Calculated properties

When Al5Co2Ti in I4/mmm is calculated with EAM (force field) (remark: doubtful: it relaxed to a cell whose proportions differ from the given one's by over 8%), the elastic modulus C44 is 47.82 GPa, the Poisson's ratio ν_H in the Hill approximation is 0.296, the aggregate compressional wave velocity V_P is 5.561 km/s, the transverse elastic wave velocity in the polycrystal is 2.996 km/s and the elastic Debye temperature θ_D is 400.9 K.

When MnO6RuSr2 in P4/mcc is calculated with mBEEF (remark: doubtful: it includes the strain energy of another functional's geometry), the relative energy vs. I4/m ordering is -37.76 meV atom⁻¹.

We ran HSEsol+SOC on CoMoNi2Si4W in C2 (C2 chemical order, 0% hetero-pairs) (remark: doubtful: it includes the strain energy of another functional's geometry) and found that its relative energy vs. Cm ordering is -1.626 meV atom⁻¹.

We ran r²SCAN on MoNb2Ti in Immm and found that its cell length a is 3.241 Å, its unit-cell edge length b is 4.597 Å, its lattice constant c is 9.155 Å, its crystallographic density D_x is 8.026 g/cm^3 and its ⟨d_NN⟩ is 2.733 Å.

We ran PET-MAD-S 1.6+D3(BJ) (machine-learned potential) on ordered Li2ScAlSe1.5S2.5 in P1 and found that its formation energy from the elements is -1.6 eV atom⁻¹.

We ran PET-OMat-S (machine-learned potential) on O6RuSr3 in C2/m (-1% [100] uniaxial strain) and found that its volume per atom is 15 Å3/atom.

We ran r2SCAN-L on RuSi2V5 in P-4m2 (remark: doubtful: it includes the strain energy of another functional's geometry) and found that its formation energy from the elements is -0.5 eV atom⁻¹.

When TaW8 in I4/mmm is calculated with OFR2 (remark: doubtful: it includes the strain energy of another functional's geometry), the formation energy from the elements is 0.0 eV atom⁻¹.

When ordered TiV2Mo0.5W0.5C2 in Cm is calculated with MACE-MPA-0 (machine-learned potential), the volume per atom is 12 Å3/atom.

We ran rev-vdW-DF2 on SbSeBr in P3m1 and found that its volume per atom is 30 Å3/atom.

When silver oxide (Ag2O) in Imma is calculated with SevenNet-l3i5 (machine-learned potential), the formation energy from the elements is 0.0 eV atom⁻¹. Measurements on Ag2O (cubic, Pn-3m) find a formation enthalpy of -31 kJ/mol (298 K).

When Ba3O4Pt in R-3c is calculated with r²SCAN, the crystallographic density D_x is 7.310 g/cm^3, the ⟨d_NN⟩ is 2.346 Å, the cell length a is 7.984 Å, the lattice constant c is 16.57 Å and the ⟨d⟩ from the Pt site to its 3 NNs is 2.008 Å.

When 1T-vanadium disulfide (pressurized to 3 GPa) is calculated with SCAN+rVV10, the volume per atom is 16 Å3/atom.

We ran CAM-B3LYP on ordered CdSnP0.5Sb1.5 in C2 (-1.2% (001) biaxial strain) (remark: doubtful: the gap is so narrow that the bands may be crossed or inverted) and found that its computed minimum direct band gap is 0.020 eV.

We ran DFT-LDA on Cu2PbS2Se in Cc and found that its density of states within about 0.4 eV of the Fermi energy is 0.538 states/eV per atom.

When Sr2Ca2MgCdP4 in Cm (+2% uniaxial strain along [100]) is calculated with HSE, the computed band gap is 1.8 eV.

When HfTi2Cr2N5 in R3m is calculated with SevenNet-l3i5 (machine-learned potential), the bulk modulus B_0 is 201 GPa.

We ran vdW-DF on BrHILu in P3m1 and found that its harmonic mean of the directional hole effective masses is 2.586 m₀.

We ran DFT-LDA on wurtzite copper hydride (-1.2% (0001) biaxial strain) and found that its computed minimum direct band gap is 1.456 eV.

We ran HSE on S7SeSn3Ti in R3m (-2% [0001] uniaxial strain) and found that its cell length a is 7.472 Å, its lattice constant c is 17.06 Å, its crystallographic density D_x is 4.272 g/cm^3, its ⟨d_NN⟩ is 2.503 Å, its d_min(Sn–first shell) is 2.559 Å and its longest Sn bond length in the first coordination shell is 2.674 Å.

We ran r²SCAN on RhRu7 in Fm-3m and found that its density of states within about 0.2 eV of the Fermi energy is 0.950 states/eV per atom.

When AlGa2 in I4/mmm (on the lattice of InGa2) is calculated with DFT-LDA, the density of states within about 0.2 eV of the Fermi energy is 0.423 states/eV per atom.

When HfZr2NbS8 in C222 is calculated with GFN1-xTB (tight binding), the volume per atom is 22 Å3/atom.

We ran r2SCAN+rVV10 on GeS7Sb4 in P-3m1 (+0.75% (0001) biaxial strain) and found that its volume per atom is 24 Å3/atom.

We ran r²SCAN on triiron silicide (Fe3Si) in Fm-3m and found that its formation energy from the elements is -0.2 eV atom⁻¹. Measurements on it find a formation enthalpy of -93.8 kJ/mol (298 K).

When Ba2Se4Tc in I4/mmm (-1.2% (100) biaxial strain) is calculated with r²SCAN, the lattice constant c is 16.57 Å, the crystallographic density D_x is 5.882 g/cm^3, the ⟨d_NN⟩ is 2.709 Å, the d_min(Tc–first shell) is 2.394 Å, the longest Tc bond length in the first coordination shell is 2.694 Å and the strain perpendicular to the (100) plane is 1.098 %.

We ran r²SCAN on Bi2NiSc in P4/nmm (pressurized to 1.5 GPa) and found that its volumetric change is -1.943 %.

When AlCo2Nd2 in Immm (pressurized to 10 GPa) is calculated with r²SCAN, the density of states within about 0.2 eV of the Fermi energy is 0.850 states/eV per atom, the spin polarization around the Fermi energy is 19.93 % and the maximum local spin moment is 2.844 μ_B.

We ran r2SCAN+D3(BJ) on COSe in R3m (+1.5% (10-10) biaxial strain) and found that its computed band gap is 4.4 eV.

We ran DFT-LDA on K4TaNb3N8 in P-4 (remark: doubtful: it includes the strain energy of another functional's geometry) and found that its formation energy from the elements is -1.1 eV atom⁻¹.

We ran r²SCAN on B4Mn3 in Immm and found that its density of states within about 0.2 eV of the Fermi energy is 0.274 states/eV per atom, its spin polarization around the Fermi energy is 9.41 % and its maximum local spin moment is 2.567 μ_B. Experimentally, B4Mn3 (Immm) has an ordered moment of 0.44 μB (powder, for Mn, Mn at 4(g) site, neutron diffraction).

We ran r²SCAN on Ag2NiPd9 in P4/mmm (-1% (001) biaxial strain) (remark: doubtful) and found that its total energy per atom referenced to zero strain is 1.368 meV atom⁻¹ and its average of the two in-plane principal stresses (tension taken as positive) is -1.588 GPa.